First-principles data

splitting of chemisorbed HF into fluorine and hydrogen adatoms on Mo(110) pre-covered by fluorine at 10.7 atoms/nm², slab cell with a surface area of 1.12 nm² by r2SCAN+rVV10//rev-vdW-DF2 (remark: the same calculation in rev-vdW-DF2 missed its lab check on clean surfaces' barriers; the layer rearranges into a higher form than its reference, and a lower one may exist; the layer has a lower arrangement that the search missed) => reverse reaction barrier with respect to separately adsorbed products 1.72 eV
fragmentation of adsorbed SiI$_{4}$ into adsorbed SiI$_{3}$ and one iodine adatom on the Si-terminated (112) face of tetragonal MoSi$_{2}$ with silicon predeposited at an areal density of 7.3 atoms/nm², slab cell with a surface area of 1.24 nm² by RPBE//rev-vdW-DF2 (remark: the surface itself rearranges; the layer rearranges into a lower form than its reference; the search may have missed a lower arrangement of the layer) => reverse reaction barrier with respect to separately adsorbed products 1.75 eV
SiH$_{2}$Cl$_{2}$* dissociation to SiHCl$_{2}$* + H* over Br-precovered (8.8 nm⁻²), Si-terminated C54-TiSi$_{2}$(111), slab cell with a surface area of 1.36 nm² by RPBE//rev-vdW-DF2 (remark: the surface itself rearranges; the layer rearranges into a higher form than its reference, and a lower one may exist; an adsorbed state may be short-lived; the layer has a lower arrangement that the search missed; counts from the reactant's rearranged layer; the top may be too high, as its layer is in a higher form than the reactant's; the search may have missed a lower arrangement of the layer; may include a further rebuilding of the surface; the layer is metastable) => reverse reaction barrier with respect to separately adsorbed products 1.85 eV
reaction HCl* + O* → OH* + Cl* on Al-terminated θ-CuAl2(001) precovered with 13.7 O per nm², slab cell with a surface area of 1.46 nm² by optB88-vdW//rev-vdW-DF2 (remark: the same calculation in rev-vdW-DF2 missed its lab check on clean surfaces' barriers; the surface itself rearranges; the layer rearranges into a lower form than its reference; the layer has a lower arrangement that the search missed; the layer rearranges into a higher form than its reference, and a lower one may exist; may include a further rebuilding of the surface; the path may rise further; only an estimate, as no saddle converged) => reverse reaction barrier with respect to separately adsorbed products 2.78 eV